Computed values

1. interstitially incorporated H close to where the SiO2 film meets the 4H-SiC(1-100) substrate, within amorphous SiO2, 1.8 Å off interface 2, attached to 1 O in charge state q = +1, to 1 C in charge state q = -1: HSE (remark: one site in one model; the H stays a proton, with its electrons on the stack's own atoms; not converged with the cell's size; its depth differs with its charge; this method missed its lab check) 0/-1 trap level above the valence band edge of 4H-SiC 0.95 eV, (0/-1) level below EC of 4H-SiC 2.18 eV, ε(0/-1) − E_VBM, a-SiO2 3.40 eV, (0/-1) charge transition level below the CBM of amorphous SiO2 4.07 eV
2. H-decorated O vacancy near the interface of Al2O3 with 4H-SiC(0001), 0.8 Å deep in amorphous Al2O3 measured from interface 1, Al2O3 on the (0001) Si face of 4H-SiC: r²SCAN (remark: one site in one model; the glass itself may hold the carrier; includes a wider rearrangement of the stack; the same calculation in HSE06 missed its lab check) +1/-1 trap level above the valence band edge of 4H-SiC 2.44 eV